Simulation summary

r²SCAN on HSE06 geometries predicts that a beryllium–fluorine defect pair (Be_Si–F_i) in 4H-carborundum (4H polytype, charge 0, spin 1/2, on the hexagonal site of Si, about Cs symmetry, nucleus: C with 4 Si at 1.88 to 1.89 Å, 2.87 Å from the atom with the most spin, mean of 2 alike) (remark: in a test radical the isotropic part was over 25% off the all-electron value) has a ¹³C Fermi contact term a of 14.7 MHz and an anisotropic ¹³C HFC A_aniso (A∥ = A_iso + 2A_aniso) of 4.40 MHz.